Simulation summary

| Formula | System | Functional | Remark | Result |
|---|---|---|---|---|
| (001)-oriented monoclinic ZrO<sub>2</sub> after surface hydroxylation (7.5 × 10¹⁴ OH/cm² in bridging sites) | surface Zr atom (bonded to 6 O, and to Cl of the adsorbate; 1.1 Å below the adsorbate-free surface's top heavy atom) beside the adsorbed product of the step O-H* + AlMe2Cl → O-AlMeCl* + CH4, coverage 0.93 per nm² | HSE06 ΔSCF on r2SCAN+rVV10 geometries | its lab check passed, but had no case like this; its calibration, in a metal, may not carry over; the product may have lower forms; less sure for a transition metal in a compound | core-level Zr 3d5/2 binding energy (from the vacuum level of the adsorbate-free surface, calibrated to one measured line) 186.67 eV |
| OH- and NH-covered beta-phase Si<sub>3</sub>N<sub>4</sub>(0001) (6.0 and 6.0 per nm², respectively) | Zr atom (in C12H33N4Zr; bonded to 4 N, and to O of the surface) of reacted Zr(NEtMe)4 (turned into C12H33N4Zr (with H from the slab, on O)), coverage 0.67 per nm² | r2SCAN ΔSCF on r2SCAN+rVV10 geometries | its lab check passed, but had no case like this; the surface is metastable, as it has a lower form; its calibration, in a metal, may not carry over; other products may be lower; less sure for a transition metal in a compound | core-level Zr 3d5/2 binding energy (from the vacuum level of the adsorbate-free surface, calibrated to one measured line) 185.70 eV |
| hydroxylated anatase TiO2(001), with 4.7 terminal OH per nm² | Zr atom (in C8H26N4Zr; bonded to 4 N, and to 2 O of the surface) of reacted Zr(NMe2)4 (turned into C8H26N4Zr (with H2 from the slab, on O)), coverage 0.78 per nm² | r2SCAN ΔSCF on r2SCAN+rVV10 geometries | its lab check passed, but had no case like this; the real surface's full reconstruction is left out; its calibration, in a metal, may not carry over; other products may be lower; less sure for a transition metal in a compound | core-level Zr 3d5/2 binding energy (from the vacuum level of the adsorbate-free surface, calibrated to one measured line) 186.58 eV |
| hydroxyl-covered hexagonal La<sub>2</sub>O<sub>3</sub>(0001) bearing 10.0 OH groups per square nanometer | Zr atom (in C4H13N2OZr; bonded to 2 N and O, and to 3 O of the surface) of the adsorbed product of the step O-Zr(NMe2)3* + H2O → O-Zr(NMe2)2(OH)* + HNMe2 (earlier: Zr(NMe2)4 binds at O-H and loses NMe2 as HNMe2), coverage 0.83 per nm² | HSE06 ΔSCF on r2SCAN+rVV10 geometries | its lab check passed, but had no case like this; one of several forms of this termination; the surface is metastable, as it has a lower form; its calibration, in a metal, may not carry over; the product may have lower forms; a little less sure, as it converged slowly; less sure for a transition metal in a compound | core-level Zr 3d5/2 binding energy (from the vacuum level of the adsorbate-free surface, calibrated to one measured line) 184.17 eV |
| TiN(100) (clean surface) | Zr atom (in C6H18N3Zr; bonded to 3 N, and to N of the surface) of the adsorbed product of the step Zr(NMe2)4 → Zr(NMe2)3* + NMe2*, coverage 0.86 per nm² | r2SCAN ΔSCF on r2SCAN+rVV10 geometries | its lab check passed, but had no case like this; the program warned about the relaxation's electronic state; its calibration, in a metal, may not carry over; the product may have lower forms; less sure for a transition metal in a compound | core-level Zr 3d5/2 binding energy (from the Fermi level, calibrated to one measured line) 180.06 eV |
| hydroxylated monoclinic HfO<sub>2</sub>(-111) surface (2.3 terminal OH/nm², 2.3 bridging OH/nm²) | Zr atom (in C4H12N2Zr; bonded to 2 N, and to 4 O of the surface) of the adsorbed product of the step O-H* + O-Zr(NMe2)3* → (O)2Zr(NMe2)2* + HNMe2 (earlier: Zr(NMe2)4 binds at O-H and loses NMe2 as HNMe2), coverage 0.76 per nm² | HSE06 ΔSCF on r2SCAN+rVV10 geometries | its lab check passed, but had no case like this; its calibration, in a metal, may not carry over; the product may have lower forms; less sure for a transition metal in a compound | core-level Zr 3d5/2 binding energy (from the vacuum level of the adsorbate-free surface, calibrated to one measured line) 185.54 eV |